Relaxed structures from a DFT study of the reaction Al(N(CH3)2)3* → Al(N(CH3)2)2* + N(CH3)2* on Al-terminated RuAl(100) precovered with 1.9 chd per nm²

They can include metastable forms and reference structures, such as a clean host or a free molecule. Learned potentials proposed many of the starting structures, and made any amorphous part.

A slab (Al72C18H24Ru54), relaxed in rev-vdW-DF2 with the first 72 atoms held:
168
Lattice="12.6974 0 0 0 12.6974 0 0 0 27.5" pbc="T T F"
Al 0 0 6
Al 4.233 0 6
Al 8.465 0 6
Al 2.116 2.116 6
Al 6.349 2.116 6
Al 10.581 2.116 6
Al 0 4.233 6
Al 4.233 4.233 6
Al 8.465 4.233 6
Al 2.116 6.349 6
Al 6.349 6.349 6
Al 10.581 6.349 6
Al 0 8.465 6
Al 4.233 8.465 6
Al 8.465 8.465 6
Al 2.116 10.581 6
Al 6.349 10.581 6
Al 10.581 10.581 6
Ru 2.116 0 7.496
Ru 6.349 0 7.496
Ru 10.581 0 7.496
Ru 0 2.116 7.496
Ru 4.233 2.116 7.496
Ru 8.465 2.116 7.496
Ru 2.116 4.233 7.496
Ru 6.349 4.233 7.496
Ru 10.581 4.233 7.496
Ru 0 6.349 7.496
Ru 4.233 6.349 7.496
Ru 8.465 6.349 7.496
Ru 2.116 8.465 7.496
Ru 6.349 8.465 7.496
Ru 10.581 8.465 7.496
Ru 0 10.581 7.496
Ru 4.233 10.581 7.496
Ru 8.465 10.581 7.496
Al 0 0 8.993
Al 4.233 0 8.993
Al 8.465 0 8.993
Al 2.116 2.116 8.993
Al 6.349 2.116 8.993
Al 10.581 2.116 8.993
Al 0 4.233 8.993
Al 4.233 4.233 8.993
Al 8.465 4.233 8.993
Al 2.116 6.349 8.993
Al 6.349 6.349 8.993
Al 10.581 6.349 8.993
Al 0 8.465 8.993
Al 4.233 8.465 8.993
Al 8.465 8.465 8.993
Al 2.116 10.581 8.993
Al 6.349 10.581 8.993
Al 10.581 10.581 8.993
Ru 2.116 0 10.489
Ru 6.349 0 10.489
Ru 10.581 0 10.489
Ru 0 2.116 10.489
Ru 4.233 2.116 10.489
Ru 8.465 2.116 10.489
Ru 2.116 4.233 10.489
Ru 6.349 4.233 10.489
Ru 10.581 4.233 10.489
Ru 0 6.349 10.489
Ru 4.233 6.349 10.489
Ru 8.465 6.349 10.489
Ru 2.116 8.465 10.489
Ru 6.349 8.465 10.489
Ru 10.581 8.465 10.489
Ru 0 10.581 10.489
Ru 4.233 10.581 10.489
Ru 8.465 10.581 10.489
Al 8.444 0.002 11.975
Al 2.114 2.112 11.956
Al 6.361 2.116 11.957
Al 10.586 2.128 11.958
Al 4.24 4.246 11.98
Al 8.453 4.213 11.979
Al 12.693 4.238 11.959
Al 2.124 6.35 11.969
Al 6.336 6.346 11.965
Al 10.592 6.354 11.968
Al 4.227 8.461 11.974
Al 8.465 8.476 11.96
Al 12.693 8.463 11.954
Al 2.123 10.588 11.968
Al 6.348 10.587 11.969
Al 10.579 10.558 11.968
Al 0.011 12.696 11.956
Al 4.237 12.684 11.988
Ru 2.128 0.015 13.542
Ru 0.019 2.114 13.5
Ru 4.225 2.116 13.46
Ru 8.488 2.108 13.509
Ru 2.142 4.223 13.503
Ru 6.337 4.243 13.538
Ru 10.549 4.269 13.53
Ru 8.489 6.318 13.464
Ru 12.667 6.351 13.525
Ru 2.115 8.465 13.515
Ru 6.342 8.464 13.501
Ru 10.568 8.458 13.525
Ru 8.496 10.614 13.534
Ru 12.675 10.586 13.509
Ru 6.357 12.692 13.538
Ru 10.557 12.663 13.457
Ru 4.243 6.304 13.605
Ru 4.229 10.616 13.579
Al 6.357 2.122 14.719
Al 10.603 2.09 14.739
Al 12.695 4.228 14.737
Al 8.455 8.441 14.748
Al 12.647 0.006 14.766
Al 2.087 6.327 14.767
Al 6.421 6.348 14.802
Al 4.234 8.463 14.772
Al 12.681 8.47 14.755
Al 2.085 10.598 14.773
Al 6.378 10.588 14.777
Al 2.136 2.132 14.863
Al 8.505 0.039 15.027
Al 4.255 0.096 15.008
Al 8.447 4.206 14.992
Al 10.533 6.377 15.028
Al 10.585 10.564 14.999
Al 4.235 4.123 15.056
H 6.096 1.669 16.702
H 10.41 3.152 16.906
C 3.809 3.635 17.046
H 8.69 9.511 16.964
C 8.76 0.072 17.095
C 4.145 0.693 17.079
C 2.643 2.698 17.075
C 8.533 4.243 17.064
C 10.357 6.4 17.097
C 10.572 10.602 17.068
C 2.839 1.33 17.18
H 1.964 0.688 17.332
H 1.637 3.086 17.279
H 11.89 4.851 17.301
H 7.223 11.227 17.34
C 10.18 0.295 17.432
H 8.154 0.937 17.416
H 7.823 3.455 17.368
H 10.983 7.256 17.405
H 11.29 9.817 17.362
C 11.051 11.941 17.441
C 5.311 1.595 17.508
H 3.494 4.603 17.478
C 8.066 5.58 17.456
C 8.943 6.628 17.455
C 9.941 3.899 17.585
C 9.171 10.271 17.619
H 4.153 12.416 17.594
H 10.527 1.289 17.721
C 10.894 5.102 17.73
H 12.097 12.09 17.735
H 7.021 5.734 17.753
H 8.603 7.621 17.753
C 8.223 11.482 17.754
C 4.916 3.019 17.927
H 5.813 3.657 17.943
H 5.88 1.111 18.321
H 9.86 3.384 18.559
H 9.267 9.778 18.603
H 11.08 5.28 18.805
H 8.05 11.678 18.828
H 4.548 2.969 18.97
